crystal & theory & remark & result \\
\hline
amorphous Hf$_{21.2}$Ta$_{9.3}$Al$_{1.6}$O$_{67.9}$ & r2SCAN+rVV10 & a learned potential made the glass & density 8.791 g/cm³; elastic modulus 132 GPa; mean cation coordination number 6.27; mean bond distance 2.065 Å; formation energy per atom -3.49 eV atom⁻¹ \\
amorphous AgGeSbTe (atomic ratio Ag:Ge:Sb:Te = 20:26:16:38) & r2SCAN+rVV10 & a learned potential made the glass & density 6.374 g/cm³; elastic modulus 36.1 GPa; average coordination number 4.06; mean bond distance 2.797 Å; formation energy per atom 0.0560 eV atom⁻¹ \\
amorphous Bi$_{8.7}$Hf$_{2.1}$Zr$_{1.7}$Te$_{22.3}$O$_{65.2}$ & r2SCAN+rVV10 & a learned potential made the glass & density 6.322 g/cm³; elastic modulus 42.7 GPa; mean cation coordination number 4.72; mean bond distance 2.096 Å; formation energy per atom -1.46 eV atom⁻¹ \\
amorphous Bi$_{20.2}$Nb$_{8.9}$Ti$_{4.6}$Al$_{1.8}$O$_{64.5}$ & r2SCAN+rVV10 & a learned potential made the glass & density 6.934 g/cm³; elastic modulus 57.6 GPa; mean cation coordination number 5.50; mean bond distance 2.159 Å; formation energy per atom -2.17 eV atom⁻¹ \\
amorphous Zr$_{19.7}$Al$_{11.1}$Nb$_{3.8}$O$_{65.5}$ & r2SCAN+rVV10 & a learned potential made the glass & density 4.876 g/cm³; elastic modulus 141 GPa; mean cation coordination number 5.94; mean bond distance 2.042 Å; formation energy per atom -3.43 eV atom⁻¹ \\
amorphous Sn$_{14.8}$Zn$_{14.8}$In$_{10.4}$O$_{60}$ & r2SCAN+rVV10 & a learned potential made the glass & density 6.446 g/cm³; elastic modulus 117 GPa; mean cation coordination number 5.29; mean bond distance 2.071 Å; formation energy per atom -1.72 eV atom⁻¹ \\
amorphous GeTeSe (atomic ratio Ge:Te:Se = 13:18:69) & r2SCAN+rVV10 & a learned potential made the glass & density 4.557 g/cm³; elastic modulus 13.7 GPa; average coordination number 2.29; mean bond distance 2.447 Å; formation energy per atom -0.0239 eV atom⁻¹ \\
amorphous Hf$_{11.2}$Al$_{10.9}$Ti$_{7.6}$Y$_{6.5}$O$_{63.8}$ & r2SCAN+rVV10 & a learned potential made the glass & density 5.974 g/cm³; elastic modulus 141 GPa; mean cation coordination number 5.73; mean bond distance 2.044 Å; formation energy per atom -3.52 eV atom⁻¹ \\
amorphous Al$_{27.8}$Zr$_{11.5}$Hf$_{3.4}$O$_{28.6}$N$_{28.6}$ & r2SCAN+rVV10 & a learned potential made the glass & density 4.579 g/cm³; elastic modulus 175 GPa; mean cation coordination number 4.79; mean bond distance 1.985 Å; formation energy per atom -2.36 eV atom⁻¹ \\
amorphous Zn61Ga26W13 oxide & r2SCAN+rVV10 & a learned potential made the glass & density 5.806 g/cm³; elastic modulus 80.8 GPa; mean cation coordination number 4.43; mean bond distance 1.935 Å; formation energy per atom -1.83 eV atom⁻¹ \\
amorphous Al49Zr24Sr21Hf6 oxide & r2SCAN+rVV10 & a learned potential made the glass & density 4.466 g/cm³; elastic modulus 114 GPa; mean cation coordination number 5.57; mean bond distance 2.141 Å; formation energy per atom -3.40 eV atom⁻¹ \\
amorphous Co58Ga17Nb15Cr10 & r2SCAN & a learned potential made the glass & density 8.493 g/cm³; average coordination number 12.4; mean bond distance 2.625 Å; formation energy per atom 0.0473 eV atom⁻¹ \\
amorphous FeCoB (atomic ratio Fe:Co:B = 62:13:25) & r2SCAN & a learned potential made the glass & density 7.413 g/cm³; average coordination number 12.1; mean bond distance 2.437 Å; formation energy per atom -0.0118 eV atom⁻¹ \\
amorphous Al$_{25.2}$La$_{14.8}$O$_{60}$ & r2SCAN+rVV10 & a learned potential made the glass & density 4.615 g/cm³; elastic modulus 104 GPa; mean cation coordination number 5.38; mean bond distance 2.152 Å; formation energy per atom -3.46 eV atom⁻¹ \\
amorphous Si42Ge27Se26Te5 & r2SCAN+rVV10 & a learned potential made the glass & density 3.935 g/cm³; elastic modulus 58.1 GPa; average coordination number 3.39; mean bond distance 2.404 Å; formation energy per atom -0.0107 eV atom⁻¹ \\
amorphous GeTeSeS (atomic ratio Ge:Te:Se:S = 22:9:42:27) & r2SCAN+rVV10 & a learned potential made the glass & density 3.801 g/cm³; elastic modulus 14.3 GPa; average coordination number 2.44; mean bond distance 2.342 Å; formation energy per atom -0.132 eV atom⁻¹ \\
amorphous Si$_{20.1}$Al$_{8.3}$B$_{7.6}$O$_{64}$ & r2SCAN+rVV10 & a learned potential made the glass & density 2.219 g/cm³; elastic modulus 59.2 GPa; mean cation coordination number 3.82; mean bond distance 1.612 Å; formation energy per atom -2.89 eV atom⁻¹ \\
amorphous Ga$_{21.3}$Mg$_{12.8}$In$_{8.5}$O$_{57.4}$ & r2SCAN+rVV10 & a learned potential made the glass & density 5.096 g/cm³; elastic modulus 115 GPa; mean cation coordination number 4.83; mean bond distance 1.997 Å; formation energy per atom -2.19 eV atom⁻¹ \\
amorphous Si54Zr40Al6 oxide & r2SCAN+rVV10 & a learned potential made the glass & density 3.528 g/cm³; elastic modulus 86.8 GPa; mean cation coordination number 4.83; mean bond distance 1.878 Å; formation energy per atom -3.22 eV atom⁻¹ \\
amorphous Ta$_{13.9}$Hf$_{10.4}$Al$_{8.1}$O$_{67.6}$ & r2SCAN+rVV10 & a learned potential made the glass & density 7.364 g/cm³; elastic modulus 112 GPa; mean cation coordination number 5.64; mean bond distance 1.982 Å; formation energy per atom -3.27 eV atom⁻¹ \\
amorphous Si20In12Te68 & r2SCAN+rVV10 & a learned potential made the glass & density 4.956 g/cm³; elastic modulus 18.9 GPa; average coordination number 2.83; mean bond distance 2.674 Å; formation energy per atom -0.0754 eV atom⁻¹ \\
amorphous La59Si36Al5 oxynitride with 21% N & r2SCAN+rVV10 & a learned potential made the glass & density 5.149 g/cm³; elastic modulus 81.7 GPa; mean cation coordination number 5.66; mean bond distance 2.277 Å; formation energy per atom -3.05 eV atom⁻¹ \\
amorphous Hf$_{23.3}$Te$_{10}$O$_{66.7}$ & r2SCAN+rVV10 & a learned potential made the glass & density 7.928 g/cm³; elastic modulus 103 GPa; mean cation coordination number 5.66; mean bond distance 2.073 Å; formation energy per atom -2.93 eV atom⁻¹ \\
amorphous GeTeS (atomic ratio Ge:Te:S = 7:77:16) & r2SCAN+rVV10 & a learned potential made the glass & density 5.231 g/cm³; elastic modulus 18.6 GPa; average coordination number 2.30; mean bond distance 2.682 Å; formation energy per atom 0.0526 eV atom⁻¹ \\